Calculated properties

We ran r2SCAN on ScZrAs (I4/mmm) and found that its ρ<sub>calc</sub> is 5.88 g/cm^3, its energy relative to competing phases is 51 meV/atom, its cohesion energy is 5.25 eV per atom and its D(E<sub>F</sub>) is 0.77 per eV per atom.